With DD-r2SCAN, we obtain for Al on Si's site next to C on Si's site in 4H-SiC in P63mc (in its lowest form at each charge) (remark: not checked against measurements) a relaxation volume of the defect with charge -1, electron chemical potential at the VBM of -6.0 Å³, a relaxation volume in charge state -1 with the Fermi level at the conduction band minimum of -6.5 Å³, a dE_f/dε_∥ ((001) biaxial strain, tension positive, charge state -1, EF = E_VBM) of 187 meV/%, a minimum ∂E_form/∂ε over orientations, uniaxial tension along [100] with lateral relaxation, charge state -1, Fermi level at Ev of 61 meV/% and a max. dE_f/dε over orientations (uniaxial stress ∥ [100], tensile ε > 0, q = -1, EF = E_VBM) of 83 meV/%. With DD-r2SCAN, we obtain for the lanthanum vacancy complexed with lanthanum-site hafnium in hexagonal La2O3 (charge-state-specific ground-state geometry) (remark: not checked against measurements) a V_rel (q = 0) of 4.0 Å³, a rate of change of formation energy with (001) in-plane biaxial tensile strain at charge 0 of -84 meV/%, a strain derivative of the defect formation energy for uniaxial stress along [100] (tensile strain positive), charge state 0, minimum over defect orientations of -24 meV/% and a strain sensitivity of the defect formation energy under [100] uniaxial tensile stress, signed maximum over orientations (q = 0) of -11 meV/%. With r²SCAN, we obtain for zirconium-site germanium complexed with oxygen-site chlorine in m-ZrO2 (charge-state-specific ground-state geometry) (remark: not checked against measurements) a relaxation volume of the defect with charge +1, electron chemical potential at the VBM of 6.9 Å³, a relaxation volume in charge state +1 with the Fermi level at the conduction band minimum of 7.0 Å³, a dE_f/dε_∥ ((001) biaxial strain, tension positive, charge state +1, EF = E_VBM) of 41 meV/% and a strain coefficient of the formation energy for uniaxial stress along [100], tension positive, charge state q = +1, EF = VBM of 6 meV/%. Calculations on interstitial C in zinc-blende InP in F-43m (in the lowest form on its migration path) with HSE (remark: a rival form or path lies close; the same calculation in r2SCAN missed its lab check) yield a relaxation volume of the defect with charge +2, electron chemical potential at the VBM of 23.9 Å³ and a relaxation volume in charge state +2 with the Fermi level at the conduction band minimum of 52.2 Å³. With HSE, we obtain for a manganese interstitial defect in cubic AlAs (in the most stable geometry along its diffusion pathway) (remark: not checked against measurements) a relaxation volume of the defect with charge +2, electron chemical potential at the VBM of 14.0 Å³ and a relaxation volume in charge state +2 with the Fermi level at the conduction band minimum of 7.1 Å³. Calculations on Y on Al's site next to a vacancy of O in α-Al2O3 in R-3c (in its lowest form at each charge) with r²SCAN (remark: not checked against measurements) yield a relaxation volume of the defect with charge +1, electron chemical potential at the VBM of 9.6 Å³ and a relaxation volume in charge state +1 with the Fermi level at the conduction band minimum of 17.6 Å³. With HSE, we obtain for the phosphorus vacancy complexed with gallium-site cadmium in zinc blende GaP (charge-state-specific ground-state geometry) (remark: the spin is unsure; not checked against measurements) a relaxation volume of the defect with charge -2, electron chemical potential at the VBM of -13.5 Å³, a relaxation volume in charge state -2 with the Fermi level at the conduction band minimum of -7.1 Å³, a biaxial strain coefficient of the defect formation energy ((001) plane, tensile positive), lowest value over all orientations, charge state -2, Fermi energy at the valence-band edge of 9 meV/%, a max. slope of formation energy vs. (001) biaxial tensile strain across orientational variants of the defect, q = -2, EF = VBM of 236 meV/%, a minimum ∂E_form/∂ε over orientations, uniaxial tension along [110] with lateral relaxation, charge state -2, Fermi level at Ev of -25 meV/% and a max. dE_f/dε over orientations (uniaxial stress ∥ [110], tensile ε > 0, q = -2, EF = E_VBM) of 131 meV/%. Calculations on the arsenic vacancy complexed with gallium-site tin in cubic GaAs (charge-state-specific ground-state geometry) with DD-r2SCAN yield a relaxation volume of the defect with charge +2, electron chemical potential at the VBM of 10.2 Å³, a relaxation volume in charge state +2 with the Fermi level at the conduction band minimum of 46.7 Å³, a dE_f/dε_∥ ((001) biaxial strain, tension positive, charge state +2, EF = E_VBM) of -55 meV/%, a minimum ∂E_form/∂ε over orientations, uniaxial tension along [110] with lateral relaxation, charge state +2, Fermi level at Ev of -39 meV/% and a max. dE_f/dε over orientations (uniaxial stress ∥ [110], tensile ε > 0, q = +2, EF = E_VBM) of -15 meV/%. Calculations on tin-site scandium in rutile SnO2 (charge-state-specific ground-state geometry) with HSEsol (remark: not checked against measurements) yield a relaxation volume of the defect with charge -1, electron chemical potential at the VBM of 2.3 Å³, a relaxation volume in charge state -1 with the Fermi level at the conduction band minimum of -6.3 Å³, a dE_f/dε_∥ ((001) biaxial strain, tension positive, charge state -1, EF = E_VBM) of -46 meV/% and a strain coefficient of the formation energy for uniaxial stress along [100], tension positive, charge state q = -1, EF = VBM of -9 meV/%. Calculations on oxygen-site nitrogen complexed with magnesium-site gallium in periclase (MgO) (charge-state-specific ground-state geometry) with DD-r2SCAN (remark: not checked against measurements) yield a V_rel (q = 0) of 1.7 Å³, a lower bound over defect orientations of the formation energy change per unit tensile biaxial strain in the (001) plane, defect charge 0 of -48 meV/%, a largest (most positive or least negative) strain derivative of the formation energy among defect orientations, (001) biaxial tension, q = 0 of -17 meV/%, a strain derivative of the defect formation energy for uniaxial stress along [110] (tensile strain positive), charge state 0, minimum over defect orientations of -22 meV/% and a strain sensitivity of the defect formation energy under [110] uniaxial tensile stress, signed maximum over orientations (q = 0) of -8 meV/%. With r²SCAN, we obtain for hafnium-site tungsten complexed with hafnium-site strontium in monoclinic HfO2 in P2_1/c (charge-state-specific ground-state geometry) (remark: not checked against measurements) a V_rel (q = 0) of 7.7 Å³, a rate of change of formation energy with (001) in-plane biaxial tensile strain at charge 0 of -174 meV/% and a formation energy change per unit tensile strain under [100] uniaxial stress, defect charge 0 of -66 meV/%. With HSE, we obtain for a beryllium interstitial defect complexed with gallium-site iron in wurtzite GaN (charge-state-specific ground-state geometry) (remark: not checked against measurements) a relaxation volume of the defect with charge +2, electron chemical potential at the VBM of 7.9 Å³, a relaxation volume in charge state +2 with the Fermi level at the conduction band minimum of 20.1 Å³, a dE_f/dε_∥ ((001) biaxial strain, tension positive, charge state +2, EF = E_VBM) of -150 meV/%, a minimum ∂E_form/∂ε over orientations, uniaxial tension along [100] with lateral relaxation, charge state +2, Fermi level at Ev of -55 meV/% and a max. dE_f/dε over orientations (uniaxial stress ∥ [100], tensile ε > 0, q = +2, EF = E_VBM) of -42 meV/%. With r²SCAN, we obtain for F trapped at a vacancy of C in MoC in P-6m2 (F next to 6 Mo and 8 C) (remark: rough, from a coarse k-mesh) an Ω_rel of 2.2 Å³. Calculations on the oxygen vacancy complexed with oxygen-site sulfur in anatase TiO2 (in the most stable geometry along its diffusion pathway) with r²SCAN (remark: a rival form or path lies close; not checked against measurements) yield a relaxation volume of the defect with charge +2, electron chemical potential at the VBM of 12.6 Å³ and a relaxation volume in charge state +2 with the Fermi level at the conduction band minimum of 11.5 Å³. Calculations on Ca on Sc's site next to a vacancy of Sc in cubic Sc2O3 in Ia-3 (in the lowest form on its migration path) with HSE (remark: the pair may not be bound; a rival form or path lies close; not checked against measurements) yield a relaxation volume of the defect with charge -4, electron chemical potential at the VBM of 20.7 Å³ and a relaxation volume in charge state -4 with the Fermi level at the conduction band minimum of 15.5 Å³. Calculations on oxygen-site nitrogen complexed with gallium-site germanium in β-Ga2O3 (charge-state-specific ground-state geometry) with r²SCAN (remark: the pair may not be bound; not checked against measurements) yield a relaxation volume of the defect with charge +2, electron chemical potential at the VBM of 1.8 Å³, a relaxation volume in charge state +2 with the Fermi level at the conduction band minimum of 16.2 Å³, a dE_f/dε_∥ ((001) biaxial strain, tension positive, charge state +2, EF = E_VBM) of -148 meV/% and a strain coefficient of the formation energy for uniaxial stress along [100], tension positive, charge state q = +2, EF = VBM of -82 meV/%.